Compound	Case	Theory	Shortest O-Hf bond distance [Å]	Longest O–Hf bond length [Å]	Surface–adsorbate O–Al bond length [Å]
bare monoclinic HfO2(-111)	surface O atom (bonded to 2 Hf, and to Al of the adsorbate; level with the adsorbate-free surface's top heavy atom) beside intact adsorbed AlMe2Cl, coverage 0.76 per nm²	r2SCAN+rVV10	2.06	2.13	1.76